Computed values

La-substituted polar orthorhombic Hf$_{0.25}$Zr$_{0.75}$O$_{2}$ with La on 6.25% of cation sites and 1.56% of the O sites vacant to compensate it (stress-free, one quasi-random Zr23Hf7La2O63 cell, lowest unconstrained path found for polarization reversal in 32 formula units) was studied in HSE06 on r2SCAN+rVV10 geometries (remark: not checked against measurements), where its energy barrier for polarization reversal equals 31.1 meV per formula unit.
ZrO$_{2}$:(La,Mo) in the polar Pca2₁ phase, on 6.25% and 3.12% of cation sites respectively (stress-free, one quasi-random Zr29La2MoO64 cell, uniform polarization reversal with the polar and spacer layers swapping roles) was studied in DFT (LDA) (remark: not checked against measurements), where its energy barrier for polarization reversal equals 25.7 meV per formula unit, its energy offset of the reversed-polarization state from the starting state, without dopant migration equals 3.1 meV per formula unit and its ½ΔP on switching, c-axis component equals 54.2 μC/cm².
wurtzite ZnO with Cd on 25% of the cation sites ((0001) film at +2% biaxial strain, one quasi-random Zn36Cd12O48 cell, uniform polarization reversal through the layered hexagonal structure) was studied in r2SCAN+rVV10 (remark: not checked against measurements), where its energy barrier for polarization reversal equals 136.2 meV per formula unit, its energy offset of the reversed-polarization state from the starting state, without dopant migration equals 0.8 meV per formula unit and its ½ΔP on switching, c-axis component equals 69.5 μC/cm².
Within DFT (LDA), ZrO$_{2}$ in the polar orthorhombic phase (space group Pca2_1, No. 29) with uncompensated V_O on 3.12% of O sites ((001) film at -2% biaxial strain, Zr32O62 cell, uniform polarization reversal through the tetragonal structure) (remark: not checked against measurements) is found to have an energy barrier for polarization reversal of 38.6 meV per formula unit, an energy offset of the reversed-polarization state from the starting state, without dopant migration of 0.2 meV per formula unit and a ½ΔP on switching, c-axis component of 63.6 μC/cm².
polar orthorhombic (Pca21) Hf0.5Zr0.5O2 with Ca on 3.12% of the cation sites and W on 3.12% of the cation sites (stress-free, one quasi-random Hf15Zr15CaWO64 cell, uniform polarization reversal through the tetragonal structure) was studied in HSE06 on r2SCAN+rVV10 geometries (remark: not checked against measurements), where its energy barrier for polarization reversal equals 40.6 meV per formula unit.
polar orthorhombic (Pca21) ZrO2 with Sc on 12.5% of the cation sites and compensating vacancies on 3.12% of the O sites ((001) film at +2% biaxial strain, one quasi-random Zr28Sc4O62 cell, lowest unconstrained path found for polarization reversal in 32 formula units) was studied in r2SCAN+rVV10 (remark: not checked against measurements; the polar phase is strongly distorted; its saddle is one of uniform reversal), where its energy barrier for polarization reversal equals 13.5 meV per formula unit.
Within r2SCAN+rVV10, polar orthorhombic (Pca21) ZrO2 with Al on 3.12% of the cation sites and H on 1.56% of the anion sites (stress-free, one quasi-random Zr31AlO63H cell, uniform polarization reversal with oxygen crossing the cation planes, through Pbcm) (remark: not checked against measurements) is found to have an energy barrier for polarization reversal of 129.4 meV per formula unit, an energy offset of the reversed-polarization state from the starting state, without dopant migration of 17.0 meV per formula unit and a ½ΔP on switching, c-axis component of 69.6 μC/cm².
Y-substituted polar orthorhombic Hf$_{0.75}$Zr$_{0.25}$O$_{2}$ with Y on 12.5% of cation sites and 3.12% of the O sites vacant to compensate it (stress-free, one quasi-random Hf21Zr7Y4O62 cell, uniform polarization reversal through the tetragonal structure) was studied in DFT-PBEsol (remark: not checked against measurements), where its energy barrier for polarization reversal equals 32.7 meV per formula unit, its energy offset of the reversed-polarization state from the starting state, without dopant migration equals 30.0 meV per formula unit and its ½ΔP on switching, c-axis component equals 37.5 μC/cm².
Sn-substituted Pca2₁ Hf$_{0.5}$Zr$_{0.5}$O$_{2}$, 6.25% of cation sites ((001) film at 0% biaxial strain, one quasi-random Hf15Zr15Sn2O64 cell, uniform polarization reversal with the polar and spacer layers swapping roles) was studied in DFT-r2SCAN (remark: not checked against measurements), where its energy barrier for polarization reversal equals 58.1 meV per formula unit, its energy offset of the reversed-polarization state from the starting state, without dopant migration equals 0.1 meV per formula unit and its ½ΔP on switching, c-axis component equals 49.4 μC/cm².
Within DFT-PBEsol, La-substituted polar orthorhombic ZrO$_{2}$ with La on 6.25% of cation sites and 1.56% of the O sites vacant to compensate it ((111) film at 0% biaxial strain, one quasi-random Zr30La2O63 cell, uniform polarization reversal with oxygen crossing the cation planes, through Pbcm) (remark: not checked against measurements) is found to have an energy barrier for polarization reversal of 126.8 meV per formula unit, an energy offset of the reversed-polarization state from the starting state, without dopant migration of 4.6 meV per formula unit and a ½ΔP on switching, c-axis component of 65.7 μC/cm².
wurtzite GaN with Zn on 16.7% of the cation sites and Hf on 16.7% of the cation sites ((0001) film at 0% biaxial strain, one quasi-random Ga32Zn8Hf8N48 cell, lowest unconstrained path found for polarization reversal in 48 formula units) was studied in DFT (LDA) (remark: not checked against measurements), where its energy barrier for polarization reversal equals 96.9 meV per formula unit.
Within r2SCAN+rVV10, wurtzite-type AlN with calcium substituted on 16.7% and silicon on 16.7% of the cation sites ((0001) film at +1% biaxial strain, one quasi-random Al32Ca8Si8N48 cell, lowest unconstrained path found for polarization reversal in 48 formula units) (remark: not checked against measurements) is found to have an energy barrier for polarization reversal of 67.2 meV per formula unit.
Within DFT (LDA), wurtzite-type AlN with boron substituted on 4.17% and yttrium on 4.17% of the cation sites (stress-free, one quasi-random Al44B2Y2N48 cell, lowest unconstrained path found for polarization reversal in 48 formula units) (remark: not checked against measurements) is found to have an energy barrier for polarization reversal of 79.2 meV per formula unit.
Within DFT (LDA), wurtzite-type GaN with lithium substituted on 16.7% and niobium on 16.7% of the cation sites (stress-free, one quasi-random Ga32Li8Nb8N48 cell, uniform polarization reversal through the layered hexagonal structure) (remark: not checked against measurements; a structure has almost no gap, so the k-mesh may be too coarse) is found to have an energy barrier for polarization reversal of 160.0 meV per formula unit and an energy offset of the reversed-polarization state from the starting state, without dopant migration of -37.1 meV per formula unit.
Within r2SCAN+rVV10, wurtzite AlN with Ca on 8.33% of the cation sites and Ti on 8.33% of the cation sites ((0001) film at +1% biaxial strain, one quasi-random Al40Ca4Ti4N48 cell, uniform polarization reversal through the layered hexagonal structure) (remark: not checked against measurements) is found to have an energy barrier for polarization reversal of 297.0 meV per formula unit, an energy offset of the reversed-polarization state from the starting state, without dopant migration of 15.4 meV per formula unit and a ½ΔP on switching, c-axis component of 121.8 μC/cm².
polar orthorhombic (Pca21) Hf0.25Zr0.75O2 with Gd on 6.25% of the cation sites and compensating vacancies on 1.56% of the O sites (stress-free, one quasi-random Zr23Hf7Gd2O63 cell, lowest unconstrained path found for polarization reversal in 32 formula units) was studied in DFT-PBEsol (remark: not checked against measurements), where its energy barrier for polarization reversal equals 31.9 meV per formula unit.